Simulation summary

## akatoreite (Mn$_9$Al$_2$Si$_8$O$_{24}$(OH)$_8$)
r²SCAN+U+rVV10 results
ΔE$_f$: -2.43 eV/atom

## Cl7 Mo1 Tc1 (C2/m)
r²SCAN+rVV10 results
ΔE$_f$: -1.12 eV/atom

## Ca2BrCl3 (Pmn21)
r²SCAN+rVV10 results
ΔE$_f$: -2.65 eV/atom

## Cs3TaS4 (I-43m)
r²SCAN+rVV10 results
ΔE$_f$: -1.48 eV/atom

## B2 C1 Na1 O5 (P1)
r²SCAN results
ΔE$_f$: -2.13 eV/atom

## I8 Na6 Pd1 (C2/m)
r²SCAN+rVV10 results
ΔE$_f$: -1.16 eV/atom

## AgTaS2 (P63/mmc)
r²SCAN+rVV10 results
ΔE$_f$: -0.90 eV/atom

## As1 Fe1 Ni1 (P4/nmm)
PBE results
ΔE$_f$: -0.13 eV/atom

## TaMnNi2 (I-4m2)
r²SCAN results
ΔE$_f$: -0.18 eV/atom

## Cl6 Ga1 Pa1 (R3)
r²SCAN results
ΔE$_f$: -1.80 eV/atom

## Ba1 Cu1 N1 (C2/c)
r²SCAN+rVV10 results
ΔE$_f$: -0.52 eV/atom

## MnFe2P (I-4)
PBE results
ΔE$_f$: -0.35 eV/atom